Computed values

PET-OMATPES, in a cluster expansion on structures that the potential relaxed and DFT didn't predicts that Mo6Co5Si2 (No. 12) (pair: Co Si) has a disordering temperature from a cluster expansion fitted to a machine-learning potential of 960 K, a temperature of complete disorder from a cluster expansion fitted to a machine-learned potential of 1060 K, an antisite concentration at 1000 K from a cluster expansion fitted to a machine-learned potential of 64.6 % and an ordering energy from an MLIP-based cluster expansion of 60 meV/atom.
PET-MAD, in a cluster expansion on structures that the potential relaxed and DFT didn't predicts that kesterite Cu2BeSnS4 (pair: Be Cu) has a disordering temperature from a cluster expansion fitted to a machine-learning potential of 870 K, a temperature of complete disorder from a cluster expansion fitted to a machine-learned potential of 940 K, an antisite concentration at 1000 K from a cluster expansion fitted to a machine-learned potential of 66.7 % and an ordering energy from an MLIP-based cluster expansion of 26 meV/atom.